Calculated properties

Pt2GeSi, (100)-oriented film, about 10 Å thick ({110} on the underlying tetragonal axes), with Pb for the outermost Ge by r2SCAN+rVV10 → E_vac − EF 3.94 eV
Mg4ZnO5 [I4/mmm, tetragonal] by rigid-ion Morse (force field) → Voigt–Reuss–Hill shear modulus 103.0 GPa, Young's modulus (Voigt–Reuss–Hill average) 257.5 GPa, C11 311.8 GPa, C12 94.80 GPa, C13 108.5 GPa, C33 300.7 GPa